First-principles data

* C4H12Br6O4Ta2 (P-1), at 1.5 GPa: HSE12+SOC (remark: doubtful) reciprocal of the direction-averaged inverse hole effective mass 3.485 m_0
* scandium orthoniobate (No. 65), uniaxially strained by -0.8% along [100]: DFT-LDA reciprocal of the direction-averaged inverse hole effective mass 1.907 m_0, E_strain 1.142 meV atom⁻¹, uniaxial normal stress (compression negative) -3.817 GPa
* CuAg3Cd2Ge2S2Te6 (No. 1), P = 4 GPa: DFT (PBEsol) (remark: doubtful: this method may have relaxed the cell to another structure than the given one) reciprocal of the direction-averaged inverse hole effective mass 0.232 m_0
* m-zirconium(IV) oxide, under +4.5% shear between [100] and [010]: DFT (PBEsol) (remark: doubtful) reciprocal of the direction-averaged inverse hole effective mass 2.867 m_0
* K2NiF4-type Ba2ZrO4, under +3% shear between [001] and [100]: DFT (PBEsol) (remark: doubtful) reciprocal of the direction-averaged inverse hole effective mass 1.532 m_0
* K2LiAg3V2O8 (No. 81), (001) in-plane biaxial strain of +2%, no out-of-plane cell relaxation: DFT (PBEsol) reciprocal of the direction-averaged inverse hole effective mass 1.571 m_0, E_strain 4.870 meV atom⁻¹, avg. in-plane stress (+ = tension) 2.901 GPa
* NaIrS2 (No. 164): TM reciprocal of the direction-averaged inverse hole effective mass 0.925 m_0
* indium gallium zinc oxide (No. 160), (10-10) in-plane biaxial strain of +1.5%, no out-of-plane cell relaxation: r2SCAN meta-GGA (remark: doubtful) reciprocal of the direction-averaged inverse hole effective mass 1.221 m_0
* Ge2SnSiO8 (Pmmm): r2SCAN meta-GGA reciprocal of the direction-averaged inverse hole effective mass 1.480 m_0
* AgHgSI (No. 51), +1.6% isotropic strain within the (001) plane: LMBJ (remark: doubtful) reciprocal of the direction-averaged inverse hole effective mass 1.507 m_0
* C7Br9N (No. 43): vdW-DF-cx (remark: doubtful) reciprocal of the direction-averaged inverse hole effective mass 5.259 m_0
* C3H6N8O6 (No. 2): r2SCAN+D3(BJ) (remark: doubtful) reciprocal of the direction-averaged inverse hole effective mass 5.221 m_0
* xenon (No. 229): HSE06+D3 (remark: doubtful) reciprocal of the direction-averaged inverse hole effective mass 2.027 m_0
* Sr2BiSbO4BrCl (No. 6), P = 4 GPa: MGGAC reciprocal of the direction-averaged inverse hole effective mass 1.359 m_0
* Pb3MoO6 (C2/m), -3% biaxial strain in the (001) plane: DFT (PBEsol) reciprocal of the direction-averaged inverse hole effective mass 0.557 m_0, median optical transition energy 3.977 eV, E_strain 10.85 meV atom⁻¹, avg. in-plane stress (+ = tension) -3.852 GPa
* IrAsS (No. 31): revTPSS reciprocal of the direction-averaged inverse hole effective mass 0.444 m_0
* C4H3BrN2 (P21/c), at 2 GPa: HSE06+D3(BJ) (remark: doubtful) reciprocal of the direction-averaged inverse hole effective mass 2.624 m_0
* manganous sulfide (No. 119): SCAN reciprocal of the direction-averaged inverse hole effective mass 1.261 m_0, max. atomic spin moment m_s 4.167 μB [experiment: MnS (α, Fm-3m): ordered moment 5 μB (for Mn, 4.2 K)]
* Cs8SeSTe2 (No. 10): DFT (PBEsol) (remark: doubtful) reciprocal of the direction-averaged inverse hole effective mass 1.972 m_0
* TiMnO4 (No. 14): r2SCAN meta-GGA reciprocal of the direction-averaged inverse hole effective mass 2.005 m_0, max. atomic spin moment m_s 2.744 μB
* Hf3Br2Cl4 (No. 156): r2SCAN+D3(BJ) reciprocal of the direction-averaged inverse hole effective mass 0.562 m_0
* Mg2Cd2ZnTe5 (No. 8): r2SCAN meta-GGA reciprocal of the direction-averaged inverse hole effective mass 0.356 m_0
* LaSH (No. 187), P = 12 GPa: r2SCAN meta-GGA reciprocal of the direction-averaged inverse hole effective mass 0.421 m_0
* LaInHgS3 (Cmcm), -0.5% uniaxial strain along [100]: DFT (PBEsol) reciprocal of the direction-averaged inverse hole effective mass 0.519 m_0, E_strain 0.068 meV atom⁻¹, uniaxial normal stress (compression negative) -0.147 GPa
* IrSbP (No. 14), -0.8% isotropic strain within the (001) plane: TASK (remark: doubtful) reciprocal of the direction-averaged inverse hole effective mass 0.373 m_0
* TiSiC2 (P63mc): DFT-LDA reciprocal of the direction-averaged inverse hole effective mass 0.536 m_0
* BaSrAs2O6 (Cm): r2SCAN meta-GGA reciprocal of the direction-averaged inverse hole effective mass 0.932 m_0, median optical transition energy 7.989 eV
* Cs2MnBr4 (I4/mmm): r2SCAN meta-GGA (remark: not the ground state) reciprocal of the direction-averaged inverse hole effective mass 0.553 m_0, shear modulus (VRH average) 7.09 GPa, E_VRH 18.73 GPa, elastic stiffness constant C11 32.36 GPa, elastic stiffness constant C12 9.36 GPa, elastic stiffness constant C13 10.37 GPa
* Zn3STe2 (P1): DFT-LDA reciprocal of the direction-averaged inverse hole effective mass 0.363 m_0
* Ag5FCl4 (No. 139): WC reciprocal of the direction-averaged inverse hole effective mass 1.941 m_0
* scheelite-type LuVO4 (I41/a), +2.4% uniaxial strain along [100]: DFT (PBEsol) (remark: doubtful) reciprocal of the direction-averaged inverse hole effective mass 1.931 m_0
* Mg6GeO8 (No. 225): HSE06 hybrid DFT (remark: doubtful) reciprocal of the direction-averaged inverse hole effective mass 1.201 m_0